Simulation summary

When a Si dangling bond (backed by three Si, a centre of the Pb family) near the interface of SiO<sub>2</sub> on (001) silicon (0.9 Å into the Si from interface 1, total charge 0, reaction: Si-H + H2O → Si-OH + H2) is calculated with r2SCAN + harmonic transition-state theory (remark: one path at one site in one model; only H's modes are counted; no tunnelling; not checked against measurements), the ratio of reverse rate constants for H and D, k<sub>r</sub>(H)/k<sub>r</sub>(D), at 125 °C is 1.8 and the ratio of reverse rate constants for H and D, k<sub>r</sub>(H)/k<sub>r</sub>(D), at 400 °C is 1.9.